Computed values

| compound | system | functional | remark | result |
|---|---|---|---|---|
| bare bixbyite Y2O3(111) | etch step *OH + *OH → *O + H2O(g) (H2O forming from OH and a neighbouring OH; once the site has reacted with 2 HBr), 1.94 nm² cell | HSE06-D3(BJ)//r2SCAN+rVV10 | not checked against measurements; other bonds change too; the initial surface may have a lower form | reaction energy (to the separated products, at the best site found) 3.04 eV |
| the reaction Ru(CH3CH)Cp(CO)2* → RuCp(CO)2* + CH3CH* on Ru(10-11) | - | harmonic transition-state theory on rev-vdW-DF2 | this method missed its lab check on barriers; a lower path, on which other bonds change too, may exist | lg(k_rev/s⁻¹) at 300 °C, site-normalised, unit coverages 6.4 |